Computed values

Task: estimate the EAM (force field) result for FePtCu2 intermetallic [I-4m2].
Answer: bulk elastic modulus 155 GPa

Q: What does PBEsol give for Al3InP2Sb2 [C2]?
A: The E_form is -0.26 eV per atom.

Q: What does optB88-vdW give for Hf2Se3Te [Pm]?
A: The calculated gap between the highest occupied and lowest unoccupied levels is 0.000 eV.

Q: What does TPSS give for Ni2AuIn intermetallic [Fm-3m]?
A: The DOS within ~0.4 eV of EF is 0.628 states/eV per atom.

Q: What does PBEsol give for Co2AuCu3Sn6 intermetallic [P312]?
A: The DOS within ~0.4 eV of EF is 0.539 states/eV per atom, the isotropic shear modulus μ (Hill approximation) is 42.81 GPa, the Hill Young's modulus EH is 113.5 GPa, the elastic stiffness constant C11 is 150.8 GPa, the elastic stiffness constant C12 is 96.52 GPa and the elastic stiffness constant C13 is 72.22 GPa.

Q: What does r²SCAN give for Pd4Au3In2 intermetallic [C2/m]?
A: The Debye characteristic temperature from elastic data is 209.6 K.

Task: estimate the MS-B86bl result for the ruthenium iridium oxide RuIrO4 [I41md].
Answer: DOS within ~0.4 eV of EF 0.446 states/eV per atom

Task: estimate the PBEsol result for the Ca_Ba defect in Ba2Au3AgGa4 intermetallic [C222] (sublattice concentration 1/6).
Answer: substitution energy E_sub 0.13 eV